Q: What does TPSS give for orthorhombic Al₃P₂N (Imm2)?
A: The mean atomic volume is 16.6 Å^3/atom.

Task: estimate the Stillinger-Weber (force field) result for zinc-blende ZnS (F-43m) (+2% uniaxial strain along [110], other dimensions held).
Answer: strain energy 2.474 meV atom⁻¹ and uniaxial normal stress (compression negative) 2.013 GPa

Q: What does DFT-LDA give for NaSnSi (P4/nmm)?
A: The mean atomic volume is 25.4 Å^3/atom.

Task: estimate the GGA-PBE result for hexagonal NiSe.
Answer: D(E) averaged from about 0.2 eV below to about 0.2 eV above EF 0.657 states/eV per atom and Fermi-surface average of vF 4.246 10⁵ m/s